Simulation summary

Zn2Co4MoHf [P4/mmm, #123] by r²SCAN → shear modulus 94 GPa, Young's modulus 238 GPa
ZrBe3 [R-3m] by r²SCAN → shear modulus 93 GPa, Young's modulus 222 GPa
Ru5Fe3Ba2K2As4P4 [Cmm2, #35] by GGA-PBEsol → shear modulus 37 GPa, Young's modulus 93 GPa
Al2Ni2CoMn [P4/mmm, #123] by r²SCAN → shear modulus 85 GPa, Young's modulus 217 GPa